Computed values

Calculations on the reaction O-H* + Ru(EtCp)(dmpd) → O-Ru(EtCp)* + Hdmpd (Ru(EtCp)(dmpd) = (2,4-dimethylpentadienyl)(ethylcyclopentadienyl)ruthenium) at a full inhibitor layer of acetic acid (bound by AcOH + OH* → C2H3O2* + H2O; 3.4 per nm²) on amorphous SiO<sub>2</sub> surface bearing 4.1 OH groups per nm² (1.45 nm² cell) with rev-vdW-DF2//r2SCAN+rVV10 (remark: not checked against measurements; from a constrained structure, not a true saddle; one patch of a glass that a learned potential made; the slab has a lower form) yield a TS energy relative to separated reactants of 1.11 eV and an E<sub>TS</sub>(inhibited) − E<sub>TS</sub>(uninhibited), each at its best site of 1.62 eV.
With r2SCAN on r2SCAN+rVV10 geometries, we obtain for one He atom in F-doped silicon oxide (SiOF) with 7 at.% F (amorphous Si<sub>36</sub>F<sub>8</sub>O<sub>68</sub> model) (at one cell's lowest site, centred 3.01 Å from the nearest atom of the undisturbed glass, closest contact He to F 3.01 Å) (remark: not checked against measurements; the glass is a bond-switching model) a solution energy (relative to the free gas, negative if bound) of -0.01 eV.